DFT results

## Fe4Al3, (001) slab, ~10 Å thick ({100} of the parent cubic lattice), outermost Al replaced by Si
DFT (LDA) results
total magnetic moment per atom: 1.1 μ_B/atom

## monoclinic K8CoCuP4 (P2/m, #10)
DFT-PBEsol results
total magnetic moment per atom: 0.1 μ_B/atom

## monoclinic OsRuFe2P4 (Pm, #6)
r2SCAN+rVV10 results
total magnetic moment per atom: 0.1 μ_B/atom

## hexagonal UPdSn (P63/mmc, #194)
DFT-r2SCAN results
total magnetic moment per atom: 1.0 μ_B/atom

## monoclinic HfZrVS6 (Cm, #8), two-dimensional crystal, 2-layer-thick film
r2SCAN+D3(BJ)-ATM results
total magnetic moment per atom: 0.1 μ_B/atom

## orthorhombic K2AuCoO4 (Amm2, #38)
DFT-r2SCAN results
total magnetic moment per atom: 0.2 μ_B/atom

## monoclinic Fe4Co4SiGe3 (Pm, #6)
DFT-PBEsol results
total magnetic moment per atom: 0.8 μ_B/atom

## tetragonal Fe5PtPd3Ni (P4mm, #99), (1 1 0)-oriented surface, 3.7 Å thick film
DFT-PBEsol results
total magnetic moment per atom: 1.8 μ_B/atom